Ca-doped tetragonal (P42/nmc) Hf₀.₂₅Zr₀.₇₅O₂ with Ca on 3.12% of cation sites and compensating vacancies on 1.56% of O sites, stress-free, Zr₂₄Hf₇CaO₆₃ SQS supercell, one configuration
functional: r2SCAN+rVV10
crystal volume per cation-sublattice site: 33.50 Å³

wurtzite-structure ZnO containing 8.33 at.% lithium and 8.33 at.% gallium relative to total cations, stress-free, single Zn₄₀Li₄Ga₄O₄₈ special quasirandom structure, collective polarization reversal through the hexagonal-BN-like intermediate
functional: r2SCAN+rVV10
volume per cation site (TS): 22.11 Å³
transition-state c/a ratio: 1.305
computed E_g (at the transition state): 1.3 eV

antipolar orthorhombic (Pbca) HfO2 with Be on 9.38% of the cation sites and compensating vacancies on 4.69% of the O sites, stress-free, one quasi-random Hf29Be3O61 cell
functional: r2SCAN+rVV10
crystal volume per cation-sublattice site: 32.80 Å³

antipolar orthorhombic (Pbca) HfO2 with Gd on 6.25% of the cation sites and compensating vacancies on 1.56% of the O sites, stress-free, one quasi-random Hf30Gd2O63 cell
functional: r2SCAN+rVV10
crystal volume per cation-sublattice site: 33.41 Å³

orthorhombic Pca2₁ HfO₂, biaxial strain -2% in the (101) film plane, domain-wall-free switching through Pbcm with oxygen anions penetrating the cation planes
functional: r2SCAN+rVV10
volume per cation site (TS): 31.79 Å³
computed E_g (at the transition state): 5.0 eV

tetragonal polymorph of Hf₀.₂₅Zr₀.₇₅O₂ (P42/nmc) with germanium replacing 6.25% of the host cations, stress-free, Zr₂₃Hf₇Ge₂O₆₄ SQS supercell, one configuration
functional: r2SCAN+rVV10
crystal volume per cation-sublattice site: 33.34 Å³

wurtzite Al₀.₇₅Sc₀.₂₅N with 50% Ga on the cation sublattice, stress-free, Ga₂₄Sc₁₂Al₁₂N₄₈ SQS supercell, one configuration
functional: r2SCAN+rVV10
crystal volume per cation-sublattice site: 23.48 Å³
c-to-a ratio: 1.582
mean dimensionless internal parameter, u: 0.3850

wurtzite-structure GaN containing 33.3 at.% calcium and 16.7 at.% tantalum relative to total cations, stress-free, single Ga₂₄Ca₁₆Ta₈N₄₈ special quasirandom structure, collective polarization reversal through the hexagonal-BN-like intermediate
functional: r2SCAN+rVV10
volume per cation site (TS): 26.37 Å³
transition-state c/a ratio: 1.233
computed E_g (at the transition state): 1.7 eV

layered hexagonal ZnO doped with 33.3 cat% Ca, held flat, stress-free, Zn₃₂Ca₁₆O₄₈ SQS supercell, one configuration
functional: r2SCAN+rVV10
crystal volume per cation-sublattice site: 25.45 Å³
c-to-a ratio: 1.282

wurtzite Al0.75Sc0.25N with Ga on 8.33% of the cation sites, (0001) film at -2% biaxial strain, one quasi-random Al32Sc12Ga4N48 cell, lowest unconstrained path found for polarization reversal in 48 formula units
functional: r2SCAN+rVV10
volume per cation site (TS): 22.80 Å³
transition-state c/a ratio: 1.670
computed E_g (at the transition state): 3.6 eV

Si-doped layered hexagonal Al₀.₆₇Sc₀.₃₃N with charge-compensating cation vacancies (Si on 6.25%, vacancies on 2.08% of cation sites), layers held flat, stress-free, Al₂₈Sc₁₆Si₃N₄₈ SQS supercell, one configuration
functional: r2SCAN+rVV10
crystal volume per cation-sublattice site: 21.67 Å³
c-to-a ratio: 1.261

In-alloyed layered hexagonal AlN (buckling fixed at zero) with an overall In cation fraction of 25% and doped and undoped layers alternating along the c axis, σ = 0, Al₃₆In₁₂N₄₈ supercell
functional: r2SCAN+rVV10
crystal volume per cation-sublattice site: 22.15 Å³
c-to-a ratio: 1.295

wurtzite AlN with 16.7% La on the cation sublattice, (0001) film under 0% biaxial strain, one quasirandom Al₄₀La₈N₄₈ supercell, lowest of the unconstrained polarization-reversal paths found, 48 f.u. reversed
functional: r2SCAN+rVV10
volume per cation site (TS): 24.03 Å³
transition-state c/a ratio: 1.624
computed E_g (at the transition state): 2.6 eV

polar orthorhombic (Pca21) Hf0.5Zr0.5O2 with La on 6.25% of the cation sites and compensating vacancies on 1.56% of the O sites, clamped to the polar phase's (001) plane at +1% biaxial strain, in its own lowest orientation, one quasi-random Hf15Zr15La2O63 cell
functional: r2SCAN+rVV10
crystal volume per cation-sublattice site: 34.42 Å³
(σ_xx + σ_yy)/2 with z along the plane normal, tensile positive: 2.1 GPa

polar orthorhombic (Pca21) ZrO2 with Al on 6.25% of the cation sites and compensating vacancies on 1.56% of the O sites, (001) film at -1% biaxial strain, one quasi-random Zr30Al2O63 cell, uniform polarization reversal through the tetragonal structure
functional: r2SCAN+rVV10
volume per cation site (TS): 33.22 Å³
computed E_g (at the transition state): 4.0 eV

charge-compensated Al/Sc co-doped polar orthorhombic HfO₂ (Pca2_1) with Al on 3.12% and Sc on 3.12% of cation sites and vacancies on 1.56% of O sites, stress-free, one Hf₃₀AlScO₆₃ SQS, most favourable unconstrained ferroelectric reversal path identified in a cell of 32 f.u.
functional: r2SCAN+rVV10
volume per cation site (TS): 32.70 Å³
computed E_g (at the transition state): 4.1 eV

layered hexagonal polymorph of AlN (kept unbuckled) with beryllium on 12.5% of the metal sites and 4.17% of the nitrogen sites vacant for charge balance, stress-free, Al₄₂Be₆N₄₆ SQS supercell, one configuration
functional: r2SCAN+rVV10
crystal volume per cation-sublattice site: 19.06 Å³
c-to-a ratio: 1.256

polar Pca2₁ phase of ZrO₂ with 9.38 cat.% Ni and compensating vacancies on 4.69% of O sites, stress-free, one Zr₂₉Ni₃O₆₁ SQS, most favourable unconstrained ferroelectric reversal path identified in a cell of 32 f.u.
functional: r2SCAN+rVV10
volume per cation site (TS): 33.51 Å³
computed E_g (at the transition state): 2.2 eV

layered hexagonal (held flat) GaN, clamped to the wurtzite phase's (0001) plane at +3% biaxial strain
functional: r2SCAN+rVV10
crystal volume per cation-sublattice site: 22.14 Å³
c-to-a ratio: 1.459
(σ_xx + σ_yy)/2 with z along the plane normal, tensile positive: -3.8 GPa

wurtzite-structure AlN containing 25 at.% zinc and 25 at.% tin relative to total cations, stress-free, Al₂₄Zn₁₂Sn₁₂N₄₈ SQS supercell, one configuration
functional: r2SCAN+rVV10
crystal volume per cation-sublattice site: 23.67 Å³
c-to-a ratio: 1.614
mean dimensionless internal parameter, u: 0.3789

polar orthorhombic (Pca21) HfO2 with Al on 6.25% of the cation sites and compensating vacancies on 1.56% of the O sites, with the dopants filling adjacent cation planes in turn, normal to the polar phase's b axis, stress-free, Hf30Al2O63 cell, uniform polarization reversal with oxygen crossing the cation planes, through Pbcm
functional: r2SCAN+rVV10
volume per cation site (TS): 32.31 Å³
computed E_g (at the transition state): 3.9 eV

Si-substituted HfO₂ (monoclinic, P21/c) with a Si cation fraction of 6.25%, epitaxially strained to the (001) plane of the polar phase at +2% biaxial strain, in its own lowest-energy orientation, single Hf₃₀Si₂O₆₄ SQS
functional: r2SCAN+rVV10
crystal volume per cation-sublattice site: 34.34 Å³
(σ_xx + σ_yy)/2 with z along the plane normal, tensile positive: 1.7 GPa

monoclinic (P21/c) Hf0.5Zr0.5O2 with Al on 6.25% of the cation sites and compensating vacancies on 1.56% of the O sites, clamped to the polar phase's (001) plane at -3% biaxial strain, in its own lowest orientation, one quasi-random Hf15Zr15Al2O63 cell
functional: r2SCAN+rVV10
crystal volume per cation-sublattice site: 33.06 Å³
(σ_xx + σ_yy)/2 with z along the plane normal, tensile positive: -12.6 GPa

wurtzite Zn₀.₆₇Mg₀.₃₃O with 6.25% uncompensated vacancies on the oxygen sublattice, stress-free, Zn₃₂Mg₁₆O₄₅ SQS supercell, one configuration
functional: r2SCAN+rVV10
crystal volume per cation-sublattice site: 22.70 Å³
c-to-a ratio: 1.587
mean dimensionless internal parameter, u: 0.3864

Ba-doped tetragonal (P42/nmc) Hf₀.₅Zr₀.₅O₂ with Ba on 3.12% of cation sites and compensating vacancies on 1.56% of O sites, stress-free, Zr₁₆Hf₁₅BaO₆₃ SQS supercell, one configuration
functional: r2SCAN+rVV10
remark: the tetragonal cell is distorted, and is tetragonal only on average
crystal volume per cation-sublattice site: 33.64 Å³

charge-compensated La/Al co-doped polar orthorhombic Hf₀.₅Zr₀.₅O₂ (Pca2_1) with La on 6.25% and Al on 6.25% of cation sites and vacancies on 3.12% of O sites, stress-free, Hf₁₄Zr₁₄La₂Al₂O₆₂ SQS supercell, one configuration
functional: r2SCAN+rVV10
remark: the polar phase is strongly distorted
crystal volume per cation-sublattice site: 33.94 Å³
average anion off-centring along the polar direction, relative to the fluorite sites: 0.179 Å

charge-compensated Al/Y co-doped polar orthorhombic Hf₀.₅Zr₀.₅O₂ (Pca2_1) with Al on 3.12% and Y on 3.12% of cation sites and vacancies on 1.56% of O sites, unstressed, one Hf₁₅Zr₁₅AlYO₆₃ SQS, uniform polarization inversion, SA-type oxygen displacement across the cation planes, Pbcm structure on the path
functional: r2SCAN+rVV10
volume per cation site (TS): 32.86 Å³
computed E_g (at the transition state): 4.0 eV

non-polar orthorhombic (Pbcn) HfO2 with In on 12.5% of the cation sites and Nb on 12.5% of the cation sites, stress-free, one quasi-random Hf24In4Nb4O64 cell
functional: r2SCAN+rVV10
crystal volume per cation-sublattice site: 36.35 Å³

wurtzite Al0.75Sc0.25N with Si on 6.25% of the cation sites and compensating vacancies on 2.08% of the cation sites, stress-free, one quasi-random Al32Sc12Si3N48 cell, lowest unconstrained path found for polarization reversal in 48 formula units
functional: r2SCAN+rVV10
volume per cation site (TS): 22.39 Å³
transition-state c/a ratio: 1.519
computed E_g (at the transition state): 3.0 eV

AlN, layered hexagonal, buckling suppressed by constraint, cation-site dopants Zn (12.5%) and Ti (12.5%), stress-free, Al₃₆Zn₆Ti₆N₄₈ SQS supercell, one configuration
functional: r2SCAN+rVV10
crystal volume per cation-sublattice site: 20.24 Å³
c-to-a ratio: 1.267

polar Pca2₁ phase of HfO₂ with 6.25 cat.% Dy and compensating vacancies on 1.56% of O sites, no applied stress, one quasirandom Hf₃₀Dy₂O₆₃ supercell, single-domain homogeneous reversal by way of the T phase (P4_2/nmc)
functional: r2SCAN+rVV10
remark: the tetragonal structure is distorted; 4f levels left out
volume per cation site (TS): 33.55 Å³
computed E_g (at the transition state): 4.3 eV

wurtzite Al₀.₆₇Sc₀.₃₃N with 4.17% La on the cation sublattice, stress-free, Al₃₀Sc₁₆La₂N₄₈ SQS supercell, one configuration
functional: r2SCAN+rVV10
crystal volume per cation-sublattice site: 23.73 Å³
c-to-a ratio: 1.529
mean dimensionless internal parameter, u: 0.3965